InGaZnO4 in a low-density amorphous state at 4.75 g/cm³, O atom (bonded to 1 In, 1 Ga and 2 Zn; 3.17 Å from the defect) at interstitial H (charge +1; as a hydroxyl; nearest metals Zn at 2.4 Å, Zn at 2.4 Å, Ga at 2.7 Å, In at 2.9 Å and Zn at 3.4 Å) by LAK on r2SCAN geometries (remark: such values missed their lab check; a learned potential made the glass) => electric quadrupole coupling constant C_Q of the O-17 nucleus 2.24 MHz
C6H6* dissociation to cyclo[CCHCHCHCHCH]* and H* over Mo(321) by optB88-vdW//rev-vdW-DF2 (remark: the same calculation in rev-vdW-DF2 missed its lab check) => transition-state energy relative to the adsorbed reactant 0.93 eV, apparent activation energy relative to the gas-phase reactant -1.33 eV
α-cristobalite SiO2(101) slab bearing 4.9 single silanols (≡Si-OH) per square nanometer of surface, band of the Mo-O stretch of O bonded to Mo and Si (mixed with the Si-O stretch of O bonded to Mo and Si; one mode per cell) at the reacting site before the step O-MoCl4* + H2O → O-MoCl3(OH)* + HCl (earlier: MoCl5 binds at O-H and loses Cl as HCl), 1.6 nm² cell by DFT (PBEsol) (remark: such values missed their lab check in r2SCAN+rVV10) => harmonic frequency ω 953 cm^-1
Langmuir–Hinshelwood reaction of TaI2* with H* yielding TaI* and HI* on N-terminated epsilon-TaN(10-11) by r2SCAN+rVV10//rev-vdW-DF2 (remark: the same calculation in rev-vdW-DF2 missed its lab check; no saddle, and the path may rise further) => peak energy of the proposed reaction pathway with respect to the separately adsorbed reactants 3.13 eV
rearranged fluorinated m-HfO2(-111) with surface F, after 2.3 O/nm² are each replaced by 2 F, 1.31 nm² cell by HSE06//r2SCAN+rVV10 (remark: a rebuilt layer, which a real surface needn't reach) => change in vacuum level on surface modification, aligned to the potential in the slab interior -0.92 eV
Ni3ZnB2 (space group C2/m), r2SCAN structure, axes b < c < a by LAK + Boltzmann transport with a constant relaxation time (remark: the same calculation in r2SCAN missed its lab check on Hall coefficients for a constant mean free path) => direction-averaged ordinary low-field Hall coefficient RH at 295 K (negative for electrons) 0.952 ×10⁻¹⁰ m³/C
bare TiN(100) surface, surface Ti atom (bonded to 5 N, and to O of the adsorbate; level with the adsorbate-free surface's top heavy atom; one of 2 alike) beside intact adsorbed CO2, coverage 0.86 per nm² by PBEsol ΔSCF on r2SCAN+rVV10 geometries (remark: its lab check passed, but had no case like this) => Ti 2p3/2 chemical shift referenced to the substrate's own Ti 2p3/2 line 0.25 eV
removal of one fluorine atom from an isolated MgF(OH) molecule to leave Mg(OH) by ωB97M-V//ωB97X-D3(BJ) (remark: not checked against measurements) => D_0 6.07 eV
an extra Mg atom in amorphous GeO2, charge +2, mean over cells by r2SCAN+rVV10 on r2SCAN geometries (remark: not checked against measurements; a learned potential made the glass) => Em (10 Å, from lowest-energy site) 1.44 eV
the aqueous oxidation of the Si-Si bond of Si(SiH3)2(OH)-SiH3 (a cluster model of silicon) by H2SO5, 3 further explicit waters, etchant at 1 mol/L, its parts already together, multistep oxidation by PBE0-D3(BJ)/SMD//B3LYP-D4 (remark: this method missed its lab check) => ΔG‡(25 °C, largest rise from reactants or any earlier minimum) 85.3 kJ mol⁻¹, common logarithm of the transition-state theory (TST) rate per bond per second with 1 molar pre-associated etchant at 25 °C -2.2
unsupported (112) nanosheet comprising 7 cationic layers of t-ZrO2 (P42/nmc), indexed on a 3.6 × 3.6 × 5.2 Å cell, bare by HSE06 on r2SCAN+rVV10 geometries (remark: this method missed its lab check; the k-mesh can miss a band edge) => ionization energy from the bulk VBM averaged over both surfaces 7.87 eV
ZrSi2 (space group Cmcm), Cl on Si's site, the 4c Si site whose nearest neighbor is Si at 2.39 Å by r2SCAN + defect scattering theory (remark: not checked against measurements) => Δρ0,avg/c in the dilute limit 26.1 μΩ cm per at.%, a-axis residual resistivity per atomic percent in the dilute limit 17.9 μΩ cm per at.%, b-axis residual resistivity per atomic percent in the dilute limit 44.9 μΩ cm per at.%, Δρ0,c per at.% in the dilute limit 15.4 μΩ cm per at.%
the gas-phase ion-pair formation e⁻ + BBr → B⁺ + Br⁻ + e⁻ by r2SCAN-D4//ωB97X-D3(BJ) (remark: not checked against measurements) => 0 K thermochemical limit for the reaction 9.88 eV
monoclinic (P21/c) Hf0.5Zr0.5O2 with Sb on 18.8% of the cation sites and compensating vacancies on 4.69% of the O sites, stress-free, one quasi-random Hf13Zr13Sb6O61 cell by r2SCAN+rVV10 => effective coordination number around O 3.2, average bond length lav of O 2.126 Å
cubic In2O3, pair made of an oxygen interstitial and an oxygen interstitial, charge +1, spin 1/2, about C1 symmetry, nucleus: O with 1 O at 1.33 Å and 2 In at 2.23 to 2.28 Å, 1.33 Å from the atom with the most spin by DD-PBE0 on HSE06 geometries => ¹⁷O isotropic hyperfine coupling constant -29.9 MHz, anisotropic ¹⁷O hyperfine coupling constant b (A∥ = a + 2b) -64.1 MHz, e²qQ/h for ¹⁷O -14.7 MHz, Voronoi spin population of the atom 0.355 electrons
P-decorated Σ3(111)/[1-10] coherent twin GB in fcc-Ir, substituting for Ir, 1.3 solute atoms per nm² by r2SCAN meta-GGA => smallest distance between an phosphorus atom and any iridium atom 2.39 Å, Bader charge on the phosphorus solute 0.16 e, solute-induced expansion normal to the boundary (relative to the clean boundary) 0.00 Å